Calculated properties

## 4H-SiC, defect pair of the O interstitial and a Si-on-C antisite (O(i)–Si(C)), 4H polytype, charge -1, spin 1/2, on the hexagonal site of C, about Cs symmetry, nucleus: Si with 3 C at 1.86 to 1.89 Å and 1 Si at 2.22 Å, 2.22 Å from the atom with the most spin
PBEsol on HSE06 geometries results
remark: this charge is never the stable one; the isotropic part lacks core polarization
A_iso(²⁹Si): -156 MHz
anisotropic ²⁹Si hyperfine constant b (A∥ = a + 2b): -26.7 MHz

## Si, defect pair of a substitutional Se dopant and a substitutional Ge dopant (Se(Si)–Ge(Si)), charge +1, spin 1/2, about C3v symmetry, nucleus: Si with 4 Si at 2.35 to 2.36 Å, 5.78 Å from the atom with the most spin, mean of 3 alike
HSE06 results
remark: probably depends on the cell's size; the isotropic part lacks core polarization
A_iso(²⁹Si): -16.6 MHz
anisotropic ²⁹Si hyperfine constant b (A∥ = a + 2b): -0.55 MHz